DFT-r2SCAN run on Y2ZrO5 (Pnma, orthorhombic) finished: largest principal value of the lattice thermal conductivity tensor at room temperature calculated with the r²SCAN functional = 7.64 W m-1 K-1
DFT-r2SCAN run on MgZn2Te3 (Cc) finished: largest principal value of the lattice thermal conductivity tensor at room temperature calculated with the r²SCAN functional = 12.77 W m-1 K-1
DFT-r2SCAN run on BaZr4(AsO4)6 (R-3, rhombohedral), temperature: 300 finished: largest principal value of the lattice thermal conductivity tensor at room temperature calculated with the r²SCAN functional = 0.994 W m-1 K-1, isotopically pure average lattice thermal conductivity at room temperature (r2SCAN, BTE) = 0.91 W m-1 K-1, four-phonon scattering fraction for heat-carrying modes at room temperature from the Boltzmann transport equation with r2SCAN = 32.7 %, mean free path above which phonons carry half of the heat at room temperature (Boltzmann transport, r²SCAN) = 1.2 nm, a-axis lattice thermal conductivity at room temperature (r2SCAN, phonon BTE) = 0.86 W m-1 K-1, component of the lattice thermal conductivity tensor along b at room temperature (DFT-r2SCAN, BTE) = 0.86 W m-1 K-1
DFT-r2SCAN run on Sr2Al2SiO7 (P2_1, monoclinic) finished: largest principal value of the lattice thermal conductivity tensor at room temperature calculated with the r²SCAN functional = 4.45 W m-1 K-1
DFT-r2SCAN run on ScAlN2 (Pna21) finished: largest principal value of the lattice thermal conductivity tensor at room temperature calculated with the r²SCAN functional = 43.22 W m-1 K-1
DFT-r2SCAN run on SrGa2As2 (P2/m, monoclinic) finished: largest principal value of the lattice thermal conductivity tensor at room temperature calculated with the r²SCAN functional = 5.78 W m-1 K-1
DFT-r2SCAN run on Y6WO12 (R-3, rhombohedral) finished: largest principal value of the lattice thermal conductivity tensor at room temperature calculated with the r²SCAN functional = 5.41 W m-1 K-1
DFT-r2SCAN run on Sr3Ga2As4 (C2/c, monoclinic) finished: largest principal value of the lattice thermal conductivity tensor at room temperature calculated with the r²SCAN functional = 1.70 W m-1 K-1
DFT-r2SCAN run on LaBiO4 (C2/c, monoclinic) finished: largest principal value of the lattice thermal conductivity tensor at room temperature calculated with the r²SCAN functional = 5.46 W m-1 K-1
DFT-r2SCAN run on La2GaN3 (C2/c) finished: largest principal value of the lattice thermal conductivity tensor at room temperature calculated with the r²SCAN functional = 2.81 W m-1 K-1
DFT-r2SCAN run on Ba3Lu4O9 (R3, rhombohedral) finished: largest principal value of the lattice thermal conductivity tensor at room temperature calculated with the r²SCAN functional = 1.63 W m-1 K-1
DFT-r2SCAN run on Ruddlesden–Popper Ba3Zr2O7 finished: largest principal value of the lattice thermal conductivity tensor at room temperature calculated with the r²SCAN functional = 3.86 W m-1 K-1
DFT-r2SCAN run on TiSn9O20 (C2/m, monoclinic) finished: largest principal value of the lattice thermal conductivity tensor at room temperature calculated with the r²SCAN functional = 28.08 W m-1 K-1
DFT-r2SCAN run on Ca6SnO8 (Fm-3m, cubic) finished: largest principal value of the lattice thermal conductivity tensor at room temperature calculated with the r²SCAN functional = 8.66 W m-1 K-1
DFT-r2SCAN run on ScO2 (C2/m, monoclinic) finished: largest principal value of the lattice thermal conductivity tensor at room temperature calculated with the r²SCAN functional = 26.32 W m-1 K-1
DFT-r2SCAN run on Al4B6O15 (R3) finished: largest principal value of the lattice thermal conductivity tensor at room temperature calculated with the r²SCAN functional = 24.16 W m-1 K-1
DFT-r2SCAN run on 1:2 ordered perovskite Ba3MgNb2O9 finished: largest principal value of the lattice thermal conductivity tensor at room temperature calculated with the r²SCAN functional = 5.27 W m-1 K-1
DFT-r2SCAN run on Sr4Cu2O7 (P2_1/c, monoclinic) finished: largest principal value of the lattice thermal conductivity tensor at room temperature calculated with the r²SCAN functional = 4.61 W m-1 K-1
DFT-r2SCAN run on Y3GaO6 (Cmc2_1, orthorhombic) finished: largest principal value of the lattice thermal conductivity tensor at room temperature calculated with the r²SCAN functional = 7.23 W m-1 K-1
DFT-r2SCAN run on La2MgPdO6 (P21/c) finished: largest principal value of the lattice thermal conductivity tensor at room temperature calculated with the r²SCAN functional = 5.10 W m-1 K-1
DFT-r2SCAN run on Sr2CaTeO6 (P21/c) finished: largest principal value of the lattice thermal conductivity tensor at room temperature calculated with the r²SCAN functional = 2.93 W m-1 K-1
DFT-r2SCAN run on CuGa2AsTe2 (I-4m2, tetragonal) finished: largest principal value of the lattice thermal conductivity tensor at room temperature calculated with the r²SCAN functional = 15.33 W m-1 K-1
DFT-r2SCAN run on SrZr(BO3)2 (R-3, rhombohedral) finished: largest principal value of the lattice thermal conductivity tensor at room temperature calculated with the r²SCAN functional = 5.21 W m-1 K-1
DFT-r2SCAN run on CuMgInTe3 (Cm, monoclinic) finished: largest principal value of the lattice thermal conductivity tensor at room temperature calculated with the r²SCAN functional = 7.35 W m-1 K-1